We ran r2SCAN meta-GGA on Sc3Al3C2O5 (space group P63/mmc) and found that its strongest infrared line is 618 cm-1, its strongest infrared line's intensity is 6221 km/mol, its total infrared intensity is 17688 km/mol and its highest polar longitudinal frequency is 813 cm-1.
When Ga₃PSe₃ (space group Pmn2₁) is calculated with r2SCAN meta-GGA, the strongest infrared line is 279 cm-1, the strongest infrared line's intensity is 267 km/mol, the total infrared intensity is 1637 km/mol and the highest polar longitudinal frequency is 390 cm-1.
When B₈O (space group Cm) is calculated with r2SCAN meta-GGA, the strongest infrared line is 1090 cm-1, the strongest infrared line's intensity is 670 km/mol, the total infrared intensity is 2203 km/mol and the highest polar longitudinal frequency is 1172 cm-1.
We ran r2SCAN meta-GGA on Na₄OBr₂ (space group I4/mmm) and found that its strongest infrared line is 413 cm-1, its strongest infrared line's intensity is 436 km/mol, its total infrared intensity is 1294 km/mol and its highest polar longitudinal frequency is 449 cm-1.
We ran r2SCAN meta-GGA on BiGa₂S₄ (space group P4/nnc) and found that its strongest infrared line is 326 cm-1, its strongest infrared line's intensity is 898 km/mol, its total infrared intensity is 2878 km/mol and its highest polar longitudinal frequency is 396 cm-1.
When PdVO₄ (space group I4₁md) is calculated with r2SCAN+U and HSE06, the strongest infrared line is 193 cm-1, the strongest infrared line's intensity is 1354 km/mol, the total infrared intensity is 7513 km/mol and the highest polar longitudinal frequency is 735 cm-1.
We ran r2SCAN+U and HSE06 on AgNiF₅ (space group C2/c) and found that its strongest infrared line is 535 cm-1, its strongest infrared line's intensity is 425 km/mol, its total infrared intensity is 1290 km/mol and its highest polar longitudinal frequency is 619 cm-1.
When cubic Cr₃B₇O₁₃Cl boracite is calculated with r2SCAN+U and HSE06, the strongest infrared line is 971 cm-1, the strongest infrared line's intensity is 10047 km/mol, the total infrared intensity is 21332 km/mol and the highest polar longitudinal frequency is 1261 cm-1.
When antifluorite Na₂S (space group Fm-3m) is calculated with r2SCAN meta-GGA, the strongest infrared line is 213 cm-1, the strongest infrared line's intensity is 554 km/mol, the total infrared intensity is 554 km/mol and the highest polar longitudinal frequency is 296 cm-1.
When YB₃O₆ (space group Ibam) is calculated with r2SCAN meta-GGA, the strongest infrared line is 1379 cm-1, the strongest infrared line's intensity is 2265 km/mol, the total infrared intensity is 10054 km/mol and the highest polar longitudinal frequency is 1544 cm-1.
When GeSi2As3 (space group C2/m) is calculated with r2SCAN+rVV10 and r2SCAN, the strongest infrared line is 365 cm-1, the strongest infrared line's intensity is 137 km/mol, the total infrared intensity is 493 km/mol and the highest polar longitudinal frequency is 448 cm-1.
When DyP₅ (space group P2₁/m) is calculated with r2SCAN meta-GGA, the strongest infrared line is 478 cm-1, the strongest infrared line's intensity is 189 km/mol, the total infrared intensity is 666 km/mol and the highest polar longitudinal frequency is 485 cm-1.
We ran r2SCAN meta-GGA on α-Na₃AlH₆ and found that its strongest infrared line is 758 cm-1, its strongest infrared line's intensity is 2172 km/mol, its total infrared intensity is 14574 km/mol and its highest polar longitudinal frequency is 1486 cm-1.
When BiSb7Te12 (space group C2/m) is calculated with r2SCAN+rVV10 and r2SCAN, the strongest infrared line is 62 cm-1, the strongest infrared line's intensity is 3714 km/mol, the total infrared intensity is 17199 km/mol and the highest polar longitudinal frequency is 162 cm-1.
When LaB₂O₄F (space group Pbca) is calculated with r2SCAN meta-GGA, the strongest infrared line is 1414 cm-1, the strongest infrared line's intensity is 2271 km/mol, the total infrared intensity is 7065 km/mol and the highest polar longitudinal frequency is 1582 cm-1.
When Ca₄RuO₆ (space group R-3c) is calculated with PBEsol+U, the strongest infrared line is 489 cm-1, the strongest infrared line's intensity is 1817 km/mol, the total infrared intensity is 8877 km/mol and the highest polar longitudinal frequency is 646 cm-1.